Simulation summary

NbSe2Cl2 (C2/m, monoclinic) by r2SCAN+rVV10 -> average in-plane electron effective mass 0.70 m₀
GaInS3 (R3m, rhombohedral) by r2SCAN+rVV10 -> average in-plane electron effective mass 0.20 m₀
1T-zirconium disulphide by r2SCAN+rVV10 -> average in-plane electron effective mass 0.55 m₀
tungstyl chloride (Fmm2, orthorhombic) by r2SCAN+rVV10 -> average in-plane electron effective mass 1.23 m₀